{"formula": "tetragonal CoB2O4", "sg": "#122", "xc": "r²SCAN+U", "magnetic moment [μB per atom]": 0.00}
{"formula": "NaMnO2", "sg": "P21/c", "xc": "DFT-PBE", "magnetic moment [μB per atom]": 0.00}
{"formula": "hexagonal WBeB4", "sg": "#187", "xc": "DFT (r2SCAN)", "magnetic moment [μB per atom]": 0.00}
{"formula": "orthorhombic SbF3", "sg": "#62", "xc": "DFT (r2SCAN)", "magnetic moment [μB per atom]": 0.00}